DFT results

bare W(110), surface W atom (bonded to 10 W, and to N of the adsorbate; 0.1 Å above the adsorbate-free surface's top heavy atom) beside intact adsorbed SiMe3(NMe2), coverage 0.88 per nm²
functional: r²SCAN+rVV10
smallest bond length d(W–W): 2.74 Å
d<sub>max</sub>(W–W): 3.19 Å
W(surface)-N(adsorbate) bond distance: 2.41 Å